Simulation summary

## Mg2Cd4SeTe5 (Pmm2), neutral Cd vacancy (site 3 of 4), 24-atom cell
HSE06 results
remark: doubtful: the moment doesn't fit the electron count, so bands are partly filled on this k-mesh
calculated maximum bandgap in the neighbourhood of the Fermi energy: 1.452 eV
calculated gap between the highest occupied and lowest unoccupied levels: 0.000 eV
total spin moment per cell: 0.750 μ_B
max. atomic spin moment ms: 0.224 μ_B